Simulation summary

## bare m-HfO2(001) surface, C atom (in C4F4; bonded to 2 F and C, and to O of the surface) of reacted hexafluorobutadiene (split into C4F4 (on Hf and O) and 2 × F (on Hf)), adsorbate coverage of 0.95 per nm²
r2SCAN ΔSCF on r2SCAN+rVV10 geometries results
remark: not checked against measurements; the surface is metastable, as it has a lower form; other products may be lower; less sure, as electrons probably drifted into a level that the hole pulls down
C 1s CLS vs. the C site with 2 F and one C as bonded neighbors in gas-phase C4F6: 0.45 eV
relaxation contribution to the C 1s chemical shift, referenced to carbon bonded to 2 F and one C in the free C4F6 molecule: -1.03 eV

## Hf (hafnium) in P6_3/mmc, Rh solute
r2SCAN meta-GGA results
remark: this method missed its lab check on differences between solutes
equilibrium vacancy-mechanism diffusion activation energy Q, measured from its lowest-energy site: 3.18 eV

## bixbyite indium(III) oxide in Ia-3, Hf–Mg defect pair (HfIn–MgIn), charge +1, spin 1/2, on the In site with 6 O at a mean 2.18 Å and the In site with 6 O at a mean 2.19 Å, about C1 symmetry, nucleus: In with 5 O at 2.09 to 2.19 Å, 2.58 Å from the atom with the most spin
PBEsol on HSE06 geometries results
¹¹⁵In nuclear quadrupole coupling constant: 130 MHz
spin-up minus spin-down electron count in the atom's Voronoi cell: -0.001 electrons

## hexagonal gallium nitride, Sc–N defect pair (Sc_Ga–N_i), charge +1, spin 1, about Cs symmetry, nucleus: Sc with 6 N at 2.03 to 2.64 Å, part of the defect, 2.12 Å from the atom with the most spin
r2SCAN on HSE06 geometries results
spin-up minus spin-down electron count in the atom's Voronoi cell: 0.062 electrons

## diamond cubic silicon in Fd-3m, Se–Te defect pair (SeSi–TeSi), in the q = +2 charge state
r2SCAN meta-GGA results
remark: such values missed their lab check; one k-point can split like atoms by about 0.3 eV; the frozen core may make Si's shifts 10 to 20% too large
initial-state Si 2p core-level binding-energy shift relative to the perfect crystal, averaged over 3 atoms 2.8 Å from the defect center: 1.29 eV
initial-state Si 2p core-level binding-energy shift relative to the perfect crystal, averaged over 3 atoms 3.7 Å from the defect center: 1.09 eV
initial-state Si 2p core-level binding-energy shift relative to the perfect crystal, averaged over 3 atoms 3.9 Å from the defect center: 0.64 eV
initial-state Si 2p core-level binding-energy shift relative to the perfect crystal, averaged over 3 atoms 4.3 Å from the defect center: 0.47 eV
initial-state Si 2p core-level binding-energy shift relative to the perfect crystal, averaged over 3 atoms 4.9 Å from the defect center: 0.45 eV

## reaction Ir(EtCp)(cod)* → Ir(cyclo[CCH2CH2CHCHCH2CH2CH])(EtCp)* + H* on Ir(211), cod: 1,5-cyclooctadiene
rev-vdW-DF2 results
remark: this method missed its lab check; an adsorbate's ring lies on the surface, and has nearly left its metal
transition-state energy relative to the adsorbed reactant: 0.26 eV

## gas-phase reaction GeH3OH + H2O → GeH2(OH)2 + H2
PW6B95-D3(BJ)//ωB97X-D3(BJ) results
enthalpy of reaction at 298 K: -34.6 kJ mol⁻¹

## 4H-silicon carbide, C–N defect pair (CSi–NC), charge-state-specific ground-state geometry
r2SCAN meta-GGA results
remark: not checked against measurements
lowest principal elastic dipole moment at charge 0 (positive sign: defect expands the lattice): -19.0 eV
middle principal value of the elastic dipole tensor Pij at q = 0 (positive = expands the crystal): -17.0 eV
elastic dipole tensor, max. principal value (q = 0, > 0 for expansion): 4.7 eV

## α-cristobalite SiO2(101) surface with 4.9 single silanol groups per nm², band of the C-C stretch of CH bonded to two C and Ru (mixed with the bend of CH bonded to two C and Ru; the higher in wavenumber of 2 such; 2 modes per cell) at the reacting site before the step O-Ru(C5H5)* + H2O + H2O → O-Ru(OH)* + CpH + H2O (earlier: RuCp2 binds at O-H and loses Cp as CpH), 1.6 nm² supercell
rev-vdW-DF2 results
remark: not checked against measurements
IR intensity per cell with the field normal to the surface: 0.7 km/mol

## the reaction SiH(CH3)3* → Si(CH3)3* + H* on Ru(0001) precovered with 11.8 F per nm², 1.02 nm² cell
rev-vdW-DF2 results
remark: this method missed its lab check on clean surfaces' barriers; the barrier may be too high, as the path starts above the reactants' lowest state; the clean surface's value is doubtful
transition-state energy relative to that on the clean surface, both referenced to the gas phase: 0.48 eV

## SiH4* → SiH3* + H* over Si-terminated TaSi2(10-12) in the presence of 7.9 CH3 per nm², 1.53 nm² surface supercell
harmonic transition-state theory on RPBE//rev-vdW-DF2 results
remark: the layer has a lower arrangement that the search missed; the surface itself rearranges; the layer rearranges into a higher form than its reference, and a lower one may exist; any barrier to entering the layer is left out
base-10 logarithm of the reaction probability per incident gas molecule at 300 °C, if not blocked by the layer: -7.4

## zinc-blende ZnSe, Cu dopant on a Zn site (CuZn), spin state with total moment 1 μB for defect charge 0 and 0 μB for defect charge -1
r2SCAN meta-GGA results
remark: this method missed its lab check
(0/-) CTL above the VBM: 0.49 eV
(0/-) CTL below the CBM: 1.38 eV
measured: ZnSe (F-43m): defect level below the conduction band 1.98 eV (single crystal, for Cu, acceptor, Cu on Zn site, singly negative to neutral); ZnSe (zinc blende, F-43m): defect level above the valence band 0.75 eV (for Cu, acceptor)

## zinc-blende gallium arsenide, Be–vacancy defect pair (BeGa–VAs), charge +1, spin 1/2, about Cs symmetry, nucleus: Ga with 3 As at 2.40 to 2.41 Å, 4.22 Å from the atom with the most spin, mean of 2 alike
PBEsol on HSE06 geometries results
remark: this charge is never the stable one; the isotropic part lacks core polarization
isotropic hyperfine parameter a(⁶⁹Ga): 19.6 MHz
axial hyperfine coupling constant b of ⁶⁹Ga (with A∥ = a + 2b): 17.4 MHz

## amorphous oxide of In and Ga in the atomic ratio 1:5, Ga atom (bonded to 4 O; 3.77 Å from the defect) at interstitial H (charge -1; as H on metal; nearest metals Ga at 1.5 Å, Ga at 2.3 Å, Ga at 2.9 Å, Ga at 3.3 Å and In at 3.4 Å)
HSE06 on r2SCAN geometries results
remark: such values missed their lab check; a learned potential made the glass; usually not the lowest form at this charge
⁷¹Ga C_Q: 19.7 MHz

## amorphous InGaZnO4 with 6.9 OH per nm², band of the antisymmetric Zn-O stretch of O bonded to Al and two Zn (mixed with the skeletal bend at Al bonded to two Cl and two O; one mode per cell) at the reacting site before the step O-H* + O-AlCl2* → (O)2AlCl* + HCl (earlier: AlCl3 monomer binds at O-H and loses Cl as HCl), 1.2 nm² cell
DFT (PBEsol) results
remark: one small patch, and a learned potential made the glass; other bonds also changed, which the equation doesn't show
mean length of the bonds involved in the stretch: 1.938 Å

## Ta in place of one Ti atom in the top plane of the Si/Ti-terminated C54-TiSi2(131) surface, axes a < b < c
rev-vdW-DF2 results
remark: this method missed its lab check on pure metals
Ta-for-Ti substitution energy vs. solid tantalum and titanium: 0.87 eV
segregation energy E_seg with respect to the same type of site at a depth of 4.6 Å (negative if this site is favoured): 0.64 eV

## intermetallic OsAl in Pm-3m, vacancy-assisted Cu migration, occupying the Al lattice site, associated with a missing Al atom
r2SCAN meta-GGA results
Bader charge on Cu at the saddle point: -0.93 e
local magnetic moment on Cu in the transition state: 0.01 Bohr magnetons
relaxation volume at the saddle point: 0.8 Å³
minimum Cu-Al distance at the transition state: 2.31 Å
minimum Cu-Os distance at the transition state: 2.60 Å

## reaction of Si(NH2)(SiH3)2(NHSiH3) with H3PO4 in aqueous solution to form SiH3(NH2) and Si(NH2)(SiH3)2(OP(O)(OH)2), non-ionized species at 1 mol·L⁻¹ in pure water, solvent not modeled explicitly
PBE0-D3(BJ)/SMD//B3LYP-D4 results
remark: checked against only a few measurements
reaction Gibbs energy ΔrG at 25 °C: -43.7 kJ mol⁻¹

## zinc-blende GeSi, W dopant on a Si site (WSi), ordered structure, neutral charge state, 2 unpaired electrons
PBEsol (partly with r2SCAN force constants) + T-matrix results
remark: not checked against measurements; leaves out scattering by the defect's spin or reorientation; from a small supercell, whose images affect the defect strongly; the real, disordered material conducts heat much less well
lowest-lying phonon scattering resonance frequency, phase-shift derived, sharp or broad: 1.7 THz

## gas-phase reaction SnCl2F2 + HF → SnClF3 + HCl
PW6B95-D3(BJ)//ωB97X-D3(BJ) results
enthalpy of reaction at 298 K: 35.9 kJ mol⁻¹

## m-HfO2 (001) slab in vacuum (P21/c, 6 cation layers), p(2×1), clean surfaces, 1 Ce on Hf sites per 53 Å², dopants in the top cation layer
PBEsol on r2SCAN+rVV10 geometries results
remark: not checked against measurements
solution energy per Ce, taking up fluorite CeO2 and giving off monoclinic HfO2: -0.406 eV per Ce
change in vacuum-level discontinuity on dopant incorporation (surface near the dopants minus remote surface): -0.68 eV

## amorphous oxide of Ga and Zn in the atomic ratio 2:1, Zn atom (neighbours O at 1.91, 1.94, 1.98 and 2.15 Å; nearest metal Zn at 2.89 Å; 2.56 Å from the defect) at interstitial H (charge +1; as a hydroxyl; nearest metals Ga at 2.3 Å, Zn at 2.6 Å, Zn at 2.6 Å, Ga at 3.1 Å and Zn at 3.1 Å)
r2SCAN ΔSCF results
remark: not checked against measurements; a learned potential made the glass; without the cell's charged background, about 0.2 eV higher per unit of positive charge
Zn 2p XPS binding energy shift vs. the mean over Zn atoms in the defect-free film: 0.19 eV

## (11-20) face of alpha-AlF3, reaction Al* + 3 F* + C2H6(g) → Al vacancy + AlF2(C2H5)(g) + HF(g) at a top Al atom (originally bonded to 5 F), surface unit cell of 1.39 nm²
r2SCAN+rVV10 results
remark: this method missed its lab check on which materials etch
overall reaction energy per removed atom: 6.15 eV

## Si dangling bond back-bonded to two Si and one O near the HfO2/Si(001) interface, 0.6 Å into the Si from interface 2, the lower (001) face of Si against HfO2, total charge 0, reaction: Si-H + HF → Si-F + H2
HISS results
remark: one path at one site in one model; not checked against measurements
EIS − [E(neutral passivated site) + E(HF, gas)]: 0.10 eV
ETS − [E(neutral passivated site) + E(HF, gas)]: 1.32 eV
final-state energy relative to the isolated neutral passivated site and gas-phase HF: -1.16 eV
reaction energy referenced to isolated reactants, with the products fully separated: -1.22 eV

## amorphous In-Ga oxide (In:Ga = 3:1), O atom (bonded to 4 In; 3.65 Å from the defect) at an O vacancy (charge +2; the missing O was bonded to 4 In; nearest metals In at 2.1 Å, In at 2.2 Å, In at 2.4 Å, In at 2.6 Å and In at 3.5 Å)
HSE06 on r2SCAN geometries results
remark: such values missed their lab check; a learned potential made the glass; the structure isn't a minimum in HSE06; the sign means little, as η is near 1
¹⁷O quadrupole coupling constant (C_Q): -1.96 MHz

## a-In–Ga–Zn–O with cation ratio In:Ga:Zn = 1:3:6, Ga atom (bonded to 4 O at 1.83 to 1.88 Å), quenched sample no. 5, free of defects
r2SCAN with semicore states results
remark: such values missed their lab check; a learned potential made the glass
⁷¹Ga C_Q: -17.7 MHz

## the aqueous cleavage of the Si-Si bond of Si(SiH3)(OH)2-SiH3 (a cluster model of silicon) by water, 1 further explicit water, in pure water, associative path
ωB97M-V/SMD//B3LYP-D4 results
remark: this method missed its lab check
gas-phase electronic term ΔE‡_gas of the Gibbs energy of activation at 25 °C: 58.6 kJ mol⁻¹
implicit solvation term in ΔG‡ (25 °C): 8.7 kJ mol⁻¹
zero-point correction to the Gibbs free energy barrier at 25 °C: 2.0 kJ mol⁻¹
thermal enthalpy part of the Gibbs energy barrier at 25 °C: -5.9 kJ mol⁻¹
−TΔS contribution to ΔG‡ at 25 °C: 48.2 kJ mol⁻¹

## adsorbate-free Cu(100), C atom (bonded to O and Mo; one of 4 alike) of intact adsorbed Mo(CO)6, adsorbate coverage of 0.99 per nm²
PBEsol ΔSCF on r2SCAN+rVV10 geometries results
remark: its lab check passed, but had no case like this; at best metastable, as a reacted form is lower
binding energy of the C 1s photoemission line (zero at the Fermi level, calibrated using one measured line): 286.20 eV

## adsorbate-free Rh(111), surface Rh atom (bonded to H and 9 Rh, and to Al of the adsorbate; 0.1 Å above the adsorbate-free surface's top heavy atom; one of 3 alike) beside intact adsorbed AlH3(NMe3), adsorbate coverage of 1.01 per nm²
r2SCAN ΔSCF on r2SCAN+rVV10 geometries results
remark: its lab check passed, but had no case like this; partly dissociated, with a bond stretched by over 18%
binding energy of the Rh 3d5/2 photoemission line (zero at the Fermi level, calibrated using one measured line): 307.30 eV
rhodium 3d5/2 core-electron binding energy shift (ΔCEBE) from the same level in the substrate: 0.08 eV
initial-state term of ΔEB(Rh 3d5/2) relative to the substrate line: -0.23 eV
final-state relaxation term in BE(Rh 3d5/2) − BE(substrate Rh 3d5/2): 0.31 eV

## amorphous Ga-Zn oxide (Ga:Zn = 5:1), Ga atom (bonded to 5 O at 1.91 to 2.07 Å), defect-free, quenched sample 6
r2SCAN with semicore states results
remark: such values missed their lab check; a learned potential made the glass; the sign means little, as η is near 1
⁷¹Ga C_Q: 15.5 MHz

## single Se atom on free-standing monolayer 1H-MoS2 with O substituting one S in the top layer
transition-state theory on rev-vdW-DF2 on r2SCAN+rVV10 geometries results
remark: not checked against measurements; bonds of the sheet break open; new bonds form within the sheet; the atom probably desorbs more easily than it passes; rough, by a factor of ten or more; no tunnelling
log10 of the escape rate through the sheet in s⁻¹ from where it lands coming from above, T = 25 °C: -103.8
log10 of the escape rate through the sheet in s⁻¹ from where it lands coming from above, T = 400 °C: -39.4

## HfN in Fm-3m, Cr migration by the interstitial mechanism
r2SCAN meta-GGA results
Bader charge on Cr at the saddle point: 0.56 e
local magnetic moment on Cr in the transition state: 1.62 Bohr magnetons
relaxation volume at the saddle point: 18.8 Å³
minimum Cr-N distance at the transition state: 1.91 Å
minimum Cr-Hf distance at the transition state: 2.23 Å